Simulation summary

* fluorinated α-Al2O3(0001), with 15.3 F per nm², reaction Al* + 3 F* + HI(g) → Al vacancy + AlF2I(g) + HF(g) at a top Al atom (originally bonded to 3 O and 3 F), 1.37 nm² cell: r2SCAN+rVV10 (remark: this method missed its lab check on which materials etch) energy of the overall reaction per atom removed 5.18 eV
* (010) facet of YF3, reaction Y* + 3 F* + 2 Ga(NMe2)3(g) → Y vacancy + YF(NMe2)2(g) + 2 GaF(NMe2)2(g) at a top Y atom (originally bonded to 8 F), simulation cell with a 1.66 nm² cross-section parallel to the surface: rev-vdW-DF2//r2SCAN+rVV10 (remark: r2SCAN+rVV10 missed its lab check on which materials etch) energy of the overall reaction per atom removed 6.97 eV
* (10-14) facet of MnCl2, reaction Mn* + 2 Cl* + NH3(g) → Mn vacancy + MnCl2(NH3)(g) at a top Mn atom (originally bonded to 5 Cl), simulation cell with a 1.58 nm² cross-section parallel to the surface: ωB97M-V//r2SCAN+rVV10 (remark: not checked against measurements) energy of the overall reaction per atom removed 1.99 eV
* amorphous HfF4, reaction Hf* + 4 F* + HCOOH(g) → Hf vacancy + HfF3(HCOO)(g) + HF(g) at a top Hf atom (originally bonded to 6 F), simulation cell with a 1.39 nm² cross-section parallel to the surface: r2SCAN+rVV10 (remark: this method missed its lab check on which materials etch; one site of one small amorphous model) energy of the overall reaction per atom removed 3.17 eV
* bulk GaF3 in R-3c, etch reaction GaF3(s) + PMe3(g) → GaF3(PMe3)(g): rev-vdW-DF2//r2SCAN+rVV10 (remark: only r2SCAN+rVV10 has a lab check's verdict) energy of the overall reaction per atom removed 0.57 eV
* bulk crystalline AlF3 in R-3c, etch reaction AlF3(s) + CO(g) → AlF3(CO)(g): RPBE//r2SCAN+rVV10 (remark: only r2SCAN+rVV10 has a lab check's verdict) energy of the overall reaction per atom removed 1.30 eV
* bulk ZrF4 in C2/c, etch reaction ZrF4(s) + 2 HNMe2(g) → ZrF2(NMe2)2(g) + 2 HF(g): ωB97M-V//r2SCAN+rVV10 (remark: only r2SCAN+rVV10 has a lab check's verdict) energy of the overall reaction per atom removed 4.97 eV
* (10-14) facet of MgCl2, reaction Mg* + 2 Cl* + 2 Hacac(g) → Mg vacancy + Mg(acac)2(g) + 2 HCl(g) at a top Mg atom (originally bonded to 5 Cl), simulation cell with a 1.56 nm² cross-section parallel to the surface: rev-vdW-DF2//r2SCAN+rVV10 (remark: r2SCAN+rVV10 missed its lab check on which materials etch) energy of the overall reaction per atom removed 2.00 eV
* amorphous HfO2 film surface carrying 6.7 fluorine atoms per nm², reaction Hf* + 4 F* + 3 H2(g) → Hf vacancy + HfH3F(g) + 3 HF(g) at a top Hf atom (originally bonded to 5 F and 1 O), simulation cell with a 1.19 nm² cross-section parallel to the surface: ωB97M-V//r2SCAN+rVV10 (remark: r2SCAN+rVV10 missed its lab check on which materials etch; one patch of a glass that a learned potential made; the surface is metastable, as it has a lower form) energy of the overall reaction per atom removed 11.02 eV
* β-Ga2O3(010) slab with a fluorinated surface holding 11.6 F per nm², reaction Ga* + 3 F* + 3 HI(g) → Ga vacancy + GaI3(g) + 3 HF(g) at a top Ga atom (originally bonded to 3 F and 2 O), simulation cell with a 1.37 nm² cross-section parallel to the surface: ωB97M-V//r2SCAN+rVV10 (remark: r2SCAN+rVV10 missed its lab check on which materials etch; the surface is metastable, as it has a lower form) energy of the overall reaction per atom removed 3.19 eV
* bulk crystalline ZnO in P63mc, etch reaction ZnO(s) + 2 HCl(g) + 2 PEt3(g) → ZnCl2(PEt3)2(g) + H2O(g): RPBE//r2SCAN+rVV10 (remark: only r2SCAN+rVV10 has a lab check's verdict) energy of the overall reaction per atom removed -2.06 eV
* bulk crystalline LaF3 in P-3c1, etch reaction LaF3(s) + Hhfac(g) → LaF2(hfac)(g) + HF(g): HSE06-D3(BJ)//r2SCAN+rVV10 (remark: only r2SCAN+rVV10 has a lab check's verdict) energy of the overall reaction per atom removed 3.83 eV
* bulk crystalline ZrO2 in P21/c, etch reaction ZrO2(s) + 4 Hacac(g) → Zr(acac)4(g) + 2 H2O(g): ωB97M-V//r2SCAN+rVV10 (remark: only r2SCAN+rVV10 has a lab check's verdict) energy of the overall reaction per atom removed -0.23 eV
* β-phase ZrF4(100), reaction Zr* + 4 F* + 2 PMe3(g) → Zr vacancy + ZrF4(PMe3)2(g) at a top Zr atom (originally bonded to 6 F), simulation cell with a 1.54 nm² cross-section parallel to the surface: ωB97M-V//r2SCAN+rVV10 (remark: not checked against measurements) energy of the overall reaction per atom removed 1.92 eV
* (10-14) facet of NiCl2, reaction Ni* + 2 Cl* + 2 H2(g) → Ni vacancy + NiH2(g) + 2 HCl(g) at a top Ni atom (originally bonded to 5 Cl), simulation cell with a 1.44 nm² cross-section parallel to the surface: rev-vdW-DF2//r2SCAN+rVV10 (remark: r2SCAN+rVV10 missed its lab check on which materials etch; another spin state is close in energy; its electronic state is in doubt) energy of the overall reaction per atom removed 5.79 eV
* ScF3(100) at its fivefold site, reaction Sc* + 3 F* + PMe3(g) → Sc vacancy + ScF3(PMe3)(g) at a top Sc atom (originally bonded to 5 F), 1.62 nm² cell: rev-vdW-DF2//r2SCAN+rVV10 (remark: not checked against measurements; the vacancy's form may be peculiar to r2SCAN+rVV10) energy of the overall reaction per atom removed 3.76 eV
* fluorinated bixbyite In2O3(111), F areal density 3.4 × 10¹⁴ cm⁻², reaction In* + 3 F* + 2 Zn(C2H5)2(g) → In vacancy + InF(C2H5)2(g) + 2 ZnF(C2H5)(g) at a top In atom (originally bonded to 3 O and 3 F), simulation cell with a 1.78 nm² cross-section parallel to the surface: RPBE//r2SCAN+rVV10 (remark: r2SCAN+rVV10 missed its lab check on which materials etch) energy of the overall reaction per atom removed 2.79 eV
* (01-12) facet of InF3, reaction In* + 3 F* + PMe3(g) → In vacancy + InF3(PMe3)(g) at a top In atom (originally bonded to 6 F), simulation cell with a 1.17 nm² cross-section parallel to the surface: r2SCAN+rVV10 (remark: not checked against measurements) energy of the overall reaction per atom removed 3.33 eV
* (001) facet of SnF4, reaction Sn* + 4 F* + 4 Al(CH3)3(g) → Sn vacancy + Sn(CH3)4(g) + 4 AlF(CH3)2(g) at a top Sn atom (originally bonded to 6 F), simulation cell with a 1.65 nm² cross-section parallel to the surface: ωB97M-V//r2SCAN+rVV10 (remark: r2SCAN+rVV10 missed its lab check on which materials etch) energy of the overall reaction per atom removed -1.24 eV
* MgF2(110), reaction Mg* + 2 F* + 2 SiCl4(g) → Mg vacancy + MgCl2(g) + 2 SiFCl3(g) at a top Mg atom (originally bonded to 5 F), 1.58 nm² cell: HSE06-D3(BJ)//r2SCAN+rVV10 (remark: r2SCAN+rVV10 missed its lab check on which materials etch) energy of the overall reaction per atom removed 4.56 eV